1. Mo₂WH₃ in Cmcm, no. 63: DFT-r2SCAN mean distance from Mo to its 6 nearest neighbours 2.059 Å
2. Ta₂FeMo₂Ni in C2/m, no. 12: DFT-r2SCAN mean distance from Mo to its 6 nearest neighbours 2.493 Å